{"compound": "monoclinic Cu₂HgAl₂S₅", "space_group": "Cm", "system": "Cm ordered phase, 53% dissimilar pairs", "method": "MACE-MPA-0 (machine-learned potential)", "configurational energy relative to the ordered Cm structure containing 68% unlike pairs [meV atom⁻¹]": 41.06}